Within HSE06+TS (on r2SCAN+D4's structures), triclinic Te3SO12 in P-1, #2 (scheme: MBD, parts: layers) is found to have an interlayer binding energy at the HSE06+TS level of 12.6 meV/Å².
trigonal CaP2O6N2H6 in P-3, #147 (scheme: MBD-FI, parts: layers) was studied in HSE06+TS (on r2SCAN+rVV10's structures), where its interlayer binding energy at the HSE06+TS level equals 121.1 meV/Å².
monoclinic Ru8Bi2BaO24 in Cm, #8 (scheme: MBD-FI, parts: layers) was studied in HSE06+TS (on r2SCAN+rVV10's structures), where its interlayer binding energy at the HSE06+TS level equals 29.1 meV/Å².
orthorhombic ZnNH2F in Pmm2, #25 (scheme: MBD-FI, parts: layers) was studied in HSE06+TS (on r2SCAN+rVV10's structures), where its interlayer binding energy at the HSE06+TS level equals 42.3 meV/Å².